Computed values

Ba8(BrO3)Br15 in Pm; r2SCAN+rVV10; E_form: -2.25 eV/atom